Simulation summary

L12 Ni3Fe in Pm-3m, cubic, dilute Pd solute
functional: r2SCAN meta-GGA
remark: it replaces Ni
heat of solution at saturation: 0.34 eV
change of volume: 5.3 Å³ per solute atom
solute moment: 0.3 μB

NbScB4 in Immm, orthorhombic, dilute Al solute
functional: r2SCAN meta-GGA
remark: it replaces Nb
heat of solution at saturation: 0.15 eV
change of volume: -1.8 Å³ per solute atom